DFT results

Fm-3m SrF2(110) on R3m BaTiO3(11-20), fit 2 | r²SCAN+rVV10 | work of separation: 0.908 J/m² | shortest distance across: 2.06 Å | interface dipole: -1.33 eV
R-3m TlBiTe2(0001) on P63/mmc WSe2(0001) | r²SCAN+rVV10 | work of separation: 0.244 J/m² | shortest distance across: 3.35 Å | interface dipole: -0.167 eV
AcH2(110) grown on WC(10-10) | r²SCAN+rVV10 | work of separation: 2.17 J/m² | shortest distance across: 2.52 Å | contact potential: -3.62 eV
Zr5Al3C(10-10) grown on InVO4(001) | r²SCAN+rVV10 (remark: this method failed a lab check: work of separation) | work of separation: 2.26 J/m²
LaRh2(110) grown on TiPtGe(110) | r²SCAN+rVV10 (remark: this method failed a lab check: work of separation) | work of separation: 3.48 J/m²
Pnma Nd2S3(100) on Fm-3m Na2O(110) | r²SCAN+rVV10 | work of separation: 1.21 J/m² | shortest distance across: 2.28 Å | interface dipole: 2.72 eV
Pmn21 Cu2HgSiS4(010) on Fm-3m LiI(111) | r²SCAN+rVV10 | work of separation: 0.351 J/m² | shortest distance across: 2.49 Å | interface dipole: 0.604 eV
Al(100) grown on NaHoS2(10-14) | r²SCAN+rVV10 (remark: this method failed a lab check: work of separation) | work of separation: 0.642 J/m²
Mo3Si(100) grown on WC(11-20) | r²SCAN+rVV10 | work of separation: 5.74 J/m² | shortest distance across: 1.98 Å | contact potential: -0.680 eV
CrSb(10-10) grown on Au(100) | r²SCAN+rVV10 | work of separation: 1.95 J/m² | shortest distance across: 2.61 Å | contact potential: -0.149 eV
hexagonal Co(10-11) grown on Pd5B2(201) | r²SCAN+rVV10 | work of separation: 3.90 J/m² | shortest distance across: 2.03 Å | contact potential: 0.0436 eV
KInTe2(110) grown on monoclinic ZrO2(11-1) | r²SCAN+rVV10 | work of separation: 0.450 J/m² | shortest distance across: 2.49 Å | interface dipole: -1.27 eV